PBEsol on HSE06 geometries predicts that interstitial H (charge -1; 3.1 Å into the amorphous SiO2 from the interface; nearest its centre are H at 0.0 Å, Si at 1.5 Å and O at 2.5 Å) in a stack of monoclinic-phase (001) HfO2 on top of a-SiO2 (remark: atoms' shifts narrowly missed their lab check; one small model of the interface) has an initial-state Si 2p binding-energy shift caused by the defect (one atom 2.8 Å from the defect's centre, the higher in value of 2 sorts there) of -0.16 eV, an initial-state O 1s binding-energy shift caused by the defect (one atom 3.1 Å from the defect's centre) of -0.47 eV, an initial-state O 1s binding-energy shift caused by the defect (one atom 3.2 Å from the defect's centre) of -0.20 eV, an initial-state O 1s binding-energy shift caused by the defect (one atom 3.5 Å from the defect's centre) of -0.13 eV, an initial-state Si 2p binding-energy shift caused by the defect (one atom 3.5 Å from the defect's centre) of -0.17 eV and an initial-state Si 2p binding-energy shift caused by the defect (one atom 3.7 Å from the defect's centre) of -0.11 eV.

PBEsol on HSE06 geometries gives a Si dangling bond (backed by two Si and one O) (charge 0; spin moment 1 μB; 0.6 Å into the Si from the Si/SiO2 interface at the channel's upper face; nearest its centre are Si at 0.0 Å, O at 1.7 Å and Si at 2.3 Å) in a stack of HfO2/SiO2 on Si(001) (remark: atoms' shifts narrowly missed their lab check; one small model of the interface) an initial-state Si 2p binding-energy shift caused by the defect (one atom 0.0 Å from the defect's centre) of 0.19 eV, an initial-state O 1s binding-energy shift caused by the defect (one atom 1.7 Å from the defect's centre) of 0.02 eV, an initial-state Si 2p binding-energy shift caused by the defect (mean over 2 atoms 2.3 Å from the defect's centre) of 0.09 eV, an initial-state O 1s binding-energy shift caused by the defect (one atom 3.1 Å from the defect's centre) of 0.08 eV, an initial-state Si 2p binding-energy shift caused by the defect (one atom 3.1 Å from the defect's centre) of -0.03 eV and an initial-state O 1s binding-energy shift caused by the defect (one atom 3.4 Å from the defect's centre) of 0.04 eV.

PBEsol on HSE06 geometries predicts that a Si dangling bond (backed by two Si and one Ge) with added F (charge 0; 0.3 Å into the Si0.75Ge0.25 from the interface; nearest its centre are F at 0.8 Å, Si at 0.8 Å and Si at 2.6 Å) in a stack of SiO2 on Si0.75Ge0.25(110) strained to Si (remark: atoms' shifts narrowly missed their lab check; one small model of the interface) has an initial-state Si 2p binding-energy shift caused by the defect (one atom 0.8 Å from the defect's centre) of 0.83 eV, an initial-state Si 2p binding-energy shift caused by the defect (one atom 2.6 Å from the defect's centre) of -0.01 eV, an initial-state Ge 2p binding-energy shift caused by the defect (one atom 2.7 Å from the defect's centre) of 0.00 eV, an initial-state Si 2p binding-energy shift caused by the defect (one atom 2.7 Å from the defect's centre) of -0.01 eV, an initial-state O 1s binding-energy shift caused by the defect (mean over 2 atoms 3.0 Å from the defect's centre) of -0.08 eV and an initial-state O 1s binding-energy shift caused by the defect (one atom 3.2 Å from the defect's centre) of 0.02 eV.

PBEsol on HSE06 geometries predicts that an O vacancy (charge +1; spin moment 1 μB; 4.7 Å into the amorphous Si4O5N2 from the interface; nearest its centre are H at 0.8 Å, Si at 1.9 Å and N at 2.5 Å) in a stack of Si4O5N2/Si(001) (remark: atoms' shifts narrowly missed their lab check; one small model of the interface; atoms move off their sites; a bond of the stack has broken) has an initial-state Si 2p binding-energy shift caused by the defect (one atom 3.7 Å from the defect's centre, the higher in value of 2 sorts there) of 0.58 eV, an initial-state Si 2p binding-energy shift caused by the defect (one atom 3.8 Å from the defect's centre, the lower in value of 2 sorts there) of 0.45 eV, an initial-state Si 2p binding-energy shift caused by the defect (one atom 3.8 Å from the defect's centre, the higher in value of 2 sorts there) of 0.70 eV and an initial-state N 1s binding-energy shift caused by the defect (one atom 3.9 Å from the defect's centre) of 0.47 eV.

PBEsol on HSE06 geometries predicts that a Si vacancy (charge -3; spin moment 1 μB; 3.8 Å into the 4H-SiC from the interface; nearest its centre are C at 2.0 Å, C at 2.1 Å and C at 2.1 Å) in a stack of SiO2 on 4H-SiC(11-20) (remark: atoms' shifts narrowly missed their lab check; one small model of the interface) has an initial-state Si 2p binding-energy shift caused by the defect (mean over 3 atoms 3.0 Å from the defect's centre, the 2nd highest in value of 4 sorts there) of -1.42 eV, an initial-state Si 2p binding-energy shift caused by the defect (one atom 3.0 Å from the defect's centre, the highest in value of 4 sorts there) of -1.26 eV, an initial-state Si 2p binding-energy shift caused by the defect (one atom 3.1 Å from the defect's centre, the 3rd highest in value of 3 sorts there) of -1.81 eV, an initial-state Si 2p binding-energy shift caused by the defect (mean over 2 atoms 3.1 Å from the defect's centre, the 2nd highest in value of 3 sorts there) of -1.52 eV, an initial-state Si 2p binding-energy shift caused by the defect (mean over 2 atoms 3.1 Å from the defect's centre, the highest in value of 3 sorts there) of -1.27 eV and an initial-state C 1s binding-energy shift caused by the defect (one atom 3.2 Å from the defect's centre) of -1.28 eV.

PBEsol on HSE06 geometries gives an O vacancy (charge 0; 1.3 Å into the amorphous SiO2 from the interface at the N face (000-1) of GaN; nearest its centre are Si at 1.3 Å, Si at 1.5 Å and O at 2.2 Å) in a stack of SiO2 on polar-face GaN (remark: atoms' shifts narrowly missed their lab check; one small model of the interface) an initial-state Si 2p binding-energy shift caused by the defect (one atom 1.3 Å from the defect's centre) of -0.14 eV, an initial-state Si 2p binding-energy shift caused by the defect (one atom 1.5 Å from the defect's centre) of -0.35 eV, an initial-state O 1s binding-energy shift caused by the defect (one atom 2.2 Å from the defect's centre) of 0.14 eV, an initial-state O 1s binding-energy shift caused by the defect (one atom 2.3 Å from the defect's centre) of 0.20 eV, an initial-state O 1s binding-energy shift caused by the defect (one atom 2.4 Å from the defect's centre) of 0.04 eV and an initial-state O 1s binding-energy shift caused by the defect (one atom 2.5 Å from the defect's centre) of 0.18 eV.

PBEsol on HSE06 geometries gives a Si dangling bond (backed by three O) with added Br (charge 0; 2.9 Å into the amorphous SiO2 from the interface; nearest its centre are Br at 1.1 Å, Si at 1.1 Å and O at 2.2 Å) in a stack of SiO2/Si(001) (remark: atoms' shifts narrowly missed their lab check; one small model of the interface) an initial-state Si 2p binding-energy shift caused by the defect (one atom 1.1 Å from the defect's centre) of 0.97 eV, an initial-state O 1s binding-energy shift caused by the defect (mean over 2 atoms 2.2 Å from the defect's centre) of 0.26 eV, an initial-state O 1s binding-energy shift caused by the defect (one atom 2.3 Å from the defect's centre) of 0.32 eV, an initial-state O 1s binding-energy shift caused by the defect (mean over 2 atoms 3.5 Å from the defect's centre) of 0.01 eV, an initial-state O 1s binding-energy shift caused by the defect (mean over 2 atoms 3.6 Å from the defect's centre) of -0.01 eV and an initial-state Si 2p binding-energy shift caused by the defect (one atom 3.6 Å from the defect's centre) of 0.15 eV.

PBEsol on HSE06 geometries predicts that interstitial H (charge 0; spin moment 1 μB; 1.3 Å into the amorphous SiO2 from the Si/SiO2 interface at the channel's upper face; nearest its centre are H at 0.0 Å, Si at 1.5 Å and O at 2.5 Å) in a stack of ZrO2/SiO2 on a (001)-oriented silicon substrate (remark: atoms' shifts narrowly missed their lab check; one small model of the interface) has an initial-state Si 2p binding-energy shift caused by the defect (mean over 2 atoms 3.6 Å from the defect's centre) of 0.04 eV.